{"formula": "EuLi2GeO2S2", "sg": "C2", "xc": "r²SCAN", "unsigned quadrupole coupling constant (QCC) of S [MHz]": 21.9, "highest pure quadrupole resonance frequency of sulfur [MHz]": 11.0}